[HSEsol] Bi₂Ge₂Se₅ [P3̄m1, #164]: magnetic moment = 0.00 μB/atom
[r2SCAN+rVV10] La₂CoAg [P2₁/m, #11]: magnetic moment = 0.00 μB/atom
[r2SCAN+rVV10] La₂PdGa₃ [Pmc2₁, #26]: magnetic moment = 0.00 μB/atom
[hybrid DFT (HSE06)] La3Al5O12 [Ia-3d]: magnetic moment = 0.00 μB/atom
[DFT (r2SCAN)] Ba3GeO [Pnma]: magnetic moment = 0.00 μB/atom
[DFT (r2SCAN)] Mg₃Au₂In [P3̄m1, #164]: magnetic moment = 0.00 μB/atom
[DFT (r2SCAN)] Zn₂WO₄ [C2/c, #15]: magnetic moment = 0.00 μB/atom
[r2SCAN+rVV10] Ag₃SbTe₃ [R3c, #161]: magnetic moment = 0.00 μB/atom
[DFT (r2SCAN)] Ca₂FeO₃Br [P4/nmm, #129]: magnetic moment = 0.00 μB/atom
[r2SCAN+rVV10] ordered Hg₀.₂Cd₀.₈Te [I4̄, #82]: magnetic moment = 0.00 μB/atom
[DFT (r2SCAN)] Nd₂CoOs₃ [R3̄m, #166] (remark: 4f moments left out): magnetic moment = 0.20 μB/atom
[hybrid DFT (HSE06)] hexagonal GaN: magnetic moment = 0.00 μB/atom